When V₁₁S₂₁ (R-3, No. 148) is calculated with DFT (r2SCAN), the volume per atom is 18.3 Å3/atom.

We ran DFT (r2SCAN) on a (01-15) slab of Mg₁₃GeTe₇Se₇ (R3, No. 146) and found that its specific surface energy is 0.47 J/m2.

We ran DFT (r2SCAN) on Ba2ZnP2 (Ibam) and found that its bulk modulus is 44 GPa.

When the (100) surface of FeCo5Ge2 (P4/mmm) is calculated with DFT (r2SCAN) (remark: on the FeCo2Ge side of (100), next to Co and Fe), the E_ads(dissociated H₂O, adjacent fragments, r2SCAN) is -0.79 eV.